When a neutral indium monovacancy (site 7 of 7) in In7GaSe8 (space group P3m1) (48-atom cell, from the pure elements) is calculated with DFT-LDA (remark: doubtful: it includes the strain energy of another functional's geometry), the defect formation energy is 2.5 eV.

We ran r²SCAN on a neutral aluminum antisite on the indium site in Zr2InAl (space group P4/mmm) (32-atom cell, from the pure elements) and found that its defect formation energy is 0.1 eV.

We ran DFT-LDA on a neutral Ge vacancy in La2GeMoO8 (space group I-4) (48-atom cell, from the pure elements) (remark: doubtful: it includes the strain energy of another functional's geometry) and found that its defect formation energy is 12.0 eV.

When a neutral Ir vacancy (12-fold site) in Y2HfIr3 (space group P4/mmm) (24-atom cell, from the pure elements) is calculated with HSE (remark: doubtful: it includes the strain energy of another functional's geometry), the defect formation energy is 1.6 eV.

When a neutral indium antisite on the arsenic site (site 2 of 2) in In6N3PAs2 (space group Cm) (36-atom cell, from the pure elements) is calculated with GGA-PBEsol, the defect formation energy is 1.6 eV.

When neutral interstitial nitrogen in Ir2InO6 (space group P-31m) (27-atom cell, from the pure elements) is calculated with GGA-PBEsol (remark: doubtful), the defect formation energy is 2.2 eV.

We ran PET-MAD-S 1.6 (machine-learned potential) on a neutral lithium monovacancy in LiBa2PtO6 (space group Fm-3m) (40-atom cell, from the pure elements) and found that its defect formation energy is 4.9 eV.

When a neutral O vacancy (site 1 of 3) in KH3Cu2P2O8F2 (space group C2/m) (36-atom cell, from the pure elements) is calculated with HSE (remark: doubtful: the run may have ended in a false, metastable or unconverged electronic or spin state), the defect formation energy is 4.2 eV.

We ran SevenNet-l3i5 (machine-learned potential) on a neutral Hf vacancy in HfTi3P2 (space group I4mm) (30-atom cell, from the pure elements) and found that its defect formation energy is 3.2 eV.

When a neutral V vacancy in Hf3VC4 (space group Pm-3m) (32-atom cell, from the pure elements) is calculated with BEEF-vdW (remark: doubtful: it includes the strain energy of another functional's geometry), the defect formation energy is 5.1 eV.

We ran OFR2 on a neutral titanium monovacancy (site 2 of 4) in Ti3NbC2N2 (space group Pm) (32-atom cell, from the pure elements) (remark: doubtful: it includes the strain energy of another functional's geometry) and found that its defect formation energy is 4.3 eV.

When a neutral Cu vacancy in Cu2HgSnSe2Te2 (space group Fmm2) (32-atom cell, from the pure elements) is calculated with HSE (remark: doubtful: it includes the strain energy of another functional's geometry), the defect formation energy is 1.0 eV.

When a neutral La vacancy in CsCl-type LaTl (space group Pm-3m) (32-atom cell, La-rich) is calculated with r²SCAN, the defect formation energy is 1.6 eV.

We ran PET-MAD-S 1.6 (machine-learned potential) on a neutral antimony antisite on the arsenic site (site 5 of 6) in In8PAs6Sb (space group Cm) (32-atom cell, from the pure elements) and found that its defect formation energy is 0.4 eV.

When a neutral Zr-on-Hf antisite in HfZr3CN3 (space group P4mm) (32-atom cell, from the pure elements) is calculated with MACE-MPA-0 (machine-learned potential), the defect formation energy is 0.1 eV.

When a neutral carbon monovacancy (site 2 of 3) in HfTa5C6 (space group P-3m1) (48-atom cell, from the pure elements) is calculated with r²SCAN+SOC (remark: doubtful: it includes the strain energy of another functional's geometry), the defect formation energy is 0.6 eV.